Compound & Case & Functional & Remark & Result \\
\hline
second transition state in the aqueous oxidation of the Si-H bond of Si(SiH3)(NH2)(OH)-H (a cluster model of silicon with nitrogen) by HO2⁻ & 3 further explicit waters, etchant at 1 mol/L, multistep oxidation; at this point: H-O forms, Si-H breaks, O-O breaks and H transfer & ωB97M-V/SMD//B3LYP-D4 & probably too high, as this functional overestimates saddles with a long O-O bond & Wiberg bond order (WBO) of the silicon–hydrogen bond to the leaving group 0.52; IAO charge on the central Si atom 1.29 e; IAO-derived partial atomic charge on the H being displaced -0.20 e \\
second transition state in the aqueous cleavage of the Si-H bond of SiH(GeH3)F-H (a cluster model of SiGe) by F⁻ & 3 further explicit waters, etchant at 1 mol/L, associative path; at this point: Si-O forms, Si-H breaks and 2 H transfers & ωB97M-V/SMD//B3LYP-D4 & - & Wiberg bond order (WBO) of the silicon–hydrogen bond to the leaving group 0.19; IAO charge on the central Si atom 1.27 e; IAO-derived partial atomic charge on the H being displaced -0.25 e \\
intermediate in the aqueous oxidation of the Si-H bond of SiH(GeH3)2-H (a cluster model of SiGe) by H2O2 & 3 further explicit waters, etchant at 1 mol/L, multistep oxidation; at this point: adduct & ωB97M-V/SMD//B3LYP-D4 & - & Wiberg bond order (WBO) of the silicon–hydrogen bond to the leaving group 0.81; IAO charge on the central Si atom 0.42 e; IAO-derived partial atomic charge on the H being displaced -0.25 e; bond order (Wiberg) of the new Si–O linkage 0.27 \\
the intermediate in the aqueous cleavage of the Si-H bond of Si(AsH2)(SiH3)(OH)-H (a cluster model of silicon with arsenic) by HF & 3 further explicit waters, etchant at 1 mol/L, associative path; at this point: adduct & ωB97M-V/SMD//B3LYP-D4 & - & Wiberg bond order (WBO) of the silicon–hydrogen bond to the leaving group 0.87; IAO charge on the central Si atom 1.01 e; IAO-derived partial atomic charge on the H being displaced -0.19 e; bond order (Wiberg) of the new Si–F linkage 0.39 \\
the intermediate in the aqueous cleavage of the Si-H bond of SiHF2-H by F⁻ & 3 further explicit waters, etchant at 1 mol/L, associative path; at this point: adduct & ωB97M-V/SMD//B3LYP-D4 & - & Wiberg bond order (WBO) of the silicon–hydrogen bond to the leaving group 0.85; IAO charge on the central Si atom 1.48 e; IAO-derived partial atomic charge on the H being displaced -0.24 e \\
the first transition state in the aqueous cleavage of the Si-H bond of Si(GeH3)(SiH3)2-H (a cluster model of SiGe) by OH⁻ & 3 further explicit waters, etchant at 1 mol/L, associative path; at this point: Si-O forms & ωB97M-V/SMD//B3LYP-D4 & - & Wiberg bond order (WBO) of the silicon–hydrogen bond to the leaving group 0.94; IAO charge on the central Si atom 0.19 e; IAO-derived partial atomic charge on the H being displaced -0.11 e; Wiberg bond order of the Si–O bond being formed 0.14 \\
the second intermediate in the aqueous oxidation of the Si-H bond of Si(OH)3-H by peracetic acid & 3 further explicit waters, etchant at 1 mol/L, multistep oxidation; at this point: adduct & ωB97M-V/SMD//B3LYP-D4 & - & Wiberg bond order (WBO) of the silicon–hydrogen bond to the leaving group 0.80; IAO charge on the central Si atom 1.63 e; IAO-derived partial atomic charge on the H being displaced -0.24 e \\
intermediate in the aqueous cleavage of the Si-H bond of Si(GeH3)2(OH)-H (a cluster model of SiGe) by HF2⁻ & 3 further explicit waters, etchant at 1 mol/L, associative path; at this point: adduct & ωB97M-V/SMD//B3LYP-D4 & - & Wiberg bond order (WBO) of the silicon–hydrogen bond to the leaving group 0.90; IAO charge on the central Si atom 0.85 e; IAO-derived partial atomic charge on the H being displaced -0.18 e; bond order (Wiberg) of the new Si–F linkage 0.41 \\
the second transition state in the aqueous oxidation of the Si-H bond of SiH(GeH3)F-H (a cluster model of SiGe) by HO2⁻ & 3 further explicit waters, etchant at 1 mol/L, multistep oxidation; at this point: H-O forms, Si-H breaks, O-O breaks and H transfer & ωB97M-V/SMD//B3LYP-D4 & probably too high, as this functional overestimates saddles with a long O-O bond & Wiberg bond order (WBO) of the silicon–hydrogen bond to the leaving group 0.52; IAO charge on the central Si atom 1.09 e; IAO-derived partial atomic charge on the H being displaced -0.15 e \\
first transition state in the aqueous oxidation of the Si-H bond of Si(SiH3)(SnH3)(OH)-H (a cluster model of SiGeSn) by HO2⁻ & 3 further explicit waters, etchant at 1 mol/L, multistep oxidation; at this point: Si-O forms & ωB97M-V/SMD//B3LYP-D4 & - & Wiberg bond order (WBO) of the silicon–hydrogen bond to the leaving group 0.85; IAO charge on the central Si atom 0.65 e; IAO-derived partial atomic charge on the H being displaced -0.21 e; Wiberg bond order of the Si–O bond being formed 0.16 \\
the intermediate in the aqueous oxidation of the Si-H bond of Si(SiH3)(SnH3)(OH)-H (a cluster model of SiGeSn) by HO2⁻ & 3 further explicit waters, etchant at 1 mol/L, multistep oxidation; at this point: adduct & ωB97M-V/SMD//B3LYP-D4 & - & Wiberg bond order (WBO) of the silicon–hydrogen bond to the leaving group 0.75; IAO charge on the central Si atom 0.79 e; IAO-derived partial atomic charge on the H being displaced -0.27 e \\
second transition state in the aqueous oxidation of the Si-H bond of SiH-H on an edge of a ten-atom cage cut from silicon and capped with H, as on a (100) face (a cluster model of silicon) by H2O2 & 3 further explicit waters, etchant at 1 mol/L, multistep oxidation; at this point: H-O forms, Si-H breaks and O-O breaks & ωB97M-V/SMD//B3LYP-D4 & - & Wiberg bond order (WBO) of the silicon–hydrogen bond to the leaving group 0.70; IAO charge on the central Si atom 0.55 e; IAO-derived partial atomic charge on the H being displaced -0.12 e \\
the second intermediate in the aqueous oxidation of the Si-H bond of Si(GeH3)2(OH)-H (a cluster model of SiGe) by peracetic acid & 3 further explicit waters, etchant at 1 mol/L, multistep oxidation; at this point: adduct & ωB97M-V/SMD//B3LYP-D4 & - & Wiberg bond order (WBO) of the silicon–hydrogen bond to the leaving group 0.92; IAO charge on the central Si atom 0.69 e; IAO-derived partial atomic charge on the H being displaced -0.14 e \\
second transition state in the aqueous cleavage of the Si-H bond of Si(OSiH3)3-H (a cluster model of silicon's native oxide) by water (helped by NH3) & 3 further explicit waters, etchant at 1 mol/L, associative path; at this point: Si-H breaks and H transfer & ωB97M-V/SMD//B3LYP-D4 & - & Wiberg bond order (WBO) of the silicon–hydrogen bond to the leaving group 0.24; IAO charge on the central Si atom 1.81 e; IAO-derived partial atomic charge on the H being displaced -0.29 e \\
the intermediate in the aqueous cleavage of the Si-H bond of Si(SiH3)(CH3)(OH)-H (a cluster model of silicon with carbon) by HF2⁻ & 3 further explicit waters, etchant at 1 mol/L, associative path; at this point: adduct & ωB97M-V/SMD//B3LYP-D4 & - & Wiberg bond order (WBO) of the silicon–hydrogen bond to the leaving group 0.89; IAO charge on the central Si atom 1.11 e; IAO-derived partial atomic charge on the H being displaced -0.20 e; bond order (Wiberg) of the new Si–F linkage 0.42 \\
first intermediate in the aqueous oxidation of the Si-H bond of Si(OH)F2-H by peracetic acid & 3 further explicit waters, etchant at 1 mol/L, multistep oxidation; at this point: adduct & ωB97M-V/SMD//B3LYP-D4 & - & Wiberg bond order (WBO) of the silicon–hydrogen bond to the leaving group 0.83; IAO charge on the central Si atom 1.72 e; IAO-derived partial atomic charge on the H being displaced -0.25 e \\
first transition state in the aqueous cleavage of the Si-H bond of Si(OSiH3)(SiH3)(OH)-H (a cluster model of silicon with oxygen) by HF2⁻ & 3 further explicit waters, etchant at 1 mol/L, associative path; at this point: Si-F forms & ωB97M-V/SMD//B3LYP-D4 & - & Wiberg bond order (WBO) of the silicon–hydrogen bond to the leaving group 0.86; IAO charge on the central Si atom 1.24 e; IAO-derived partial atomic charge on the H being displaced -0.21 e; Wiberg bond order of the Si–F bond being formed 0.17 \\
intermediate in the aqueous oxidation of the Si-H bond of Si(NH2)3-H (a cluster model of hydrogen-rich nitride or polysilazane) by HO2⁻ & 3 further explicit waters, etchant at 1 mol/L, multistep oxidation; at this point: adduct & ωB97M-V/SMD//B3LYP-D4 & - & Wiberg bond order (WBO) of the silicon–hydrogen bond to the leaving group 0.73; IAO charge on the central Si atom 1.47 e; IAO-derived partial atomic charge on the H being displaced -0.31 e; bond order (Wiberg) of the new Si–O linkage 0.58 \\
second transition state in the aqueous oxidation of the Si-H bond of Si(BH3⁻)(SiH3)(OH)-H (a cluster model of silicon with boron) by HO2⁻ & 3 further explicit waters, etchant at 1 mol/L, multistep oxidation; at this point: H-O forms, Si-H breaks, O-O breaks and H transfer & ωB97M-V/SMD//B3LYP-D4 & continuum solvation is poor at so high a charge & Wiberg bond order (WBO) of the silicon–hydrogen bond to the leaving group 0.57; IAO charge on the central Si atom 0.97 e; IAO-derived partial atomic charge on the H being displaced -0.23 e \\
transition state in the aqueous cleavage of the Si-H bond of SiH(SiH3)2-H (a cluster model of silicon) by water (helped by H3PO4) & 3 further explicit waters, etchant at 1 mol/L, direct path with no adduct; at this point: Si-O forms, Si-H breaks and 4 H transfers & ωB97M-V/SMD//B3LYP-D4 & - & Wiberg bond order (WBO) of the silicon–hydrogen bond to the leaving group 0.39; IAO charge on the central Si atom 0.44 e; IAO-derived partial atomic charge on the H being displaced -0.23 e; Wiberg bond order of the Si–O bond being formed 0.37 \\
second transition state in the aqueous cleavage of the Si-H bond of Si(GeH3)(SiH3)(OH)-H (a cluster model of SiGe) by HF & 3 further explicit waters, etchant at 1 mol/L, associative path; at this point: Si-H breaks and H transfer & ωB97M-V/SMD//B3LYP-D4 & - & Wiberg bond order (WBO) of the silicon–hydrogen bond to the leaving group 0.36; IAO charge on the central Si atom 1.03 e; IAO-derived partial atomic charge on the H being displaced -0.29 e \\
second transition state in the aqueous cleavage of the Si-H bond of Si(GeH3)2(SiH3)-H (a cluster model of SiGe) by OH⁻ & 3 further explicit waters, etchant at 1 mol/L, associative path; at this point: Si-H breaks & ωB97M-V/SMD//B3LYP-D4 & - & Wiberg bond order (WBO) of the silicon–hydrogen bond to the leaving group 0.15; IAO charge on the central Si atom 0.60 e; IAO-derived partial atomic charge on the H being displaced -0.43 e \\
first transition state in the aqueous cleavage of the Si-H bond of Si(GeH3)(SiH3)(OH)-H (a cluster model of SiGe) by HF2⁻ & 3 further explicit waters, etchant at 1 mol/L, associative path; at this point: Si-F forms & ωB97M-V/SMD//B3LYP-D4 & - & Wiberg bond order (WBO) of the silicon–hydrogen bond to the leaving group 0.88; IAO charge on the central Si atom 0.82 e; IAO-derived partial atomic charge on the H being displaced -0.18 e; Wiberg bond order of the Si–F bond being formed 0.21 \\
the transition state in the aqueous oxidation of the Si-H bond of Si(AsH2)(SiH3)(OH)-H (a cluster model of silicon with arsenic) by peracetic acid & 3 further explicit waters, etchant at 1 mol/L, one-step oxidation; at this point: Si-O forms, H-O forms, Si-H breaks, O-O breaks and H transfer & ωB97M-V/SMD//B3LYP-D4 & - & Wiberg bond order (WBO) of the silicon–hydrogen bond to the leaving group 0.65; IAO charge on the central Si atom 0.95 e; IAO-derived partial atomic charge on the H being displaced -0.12 e; Wiberg bond order of the Si–O bond being formed 0.44 \\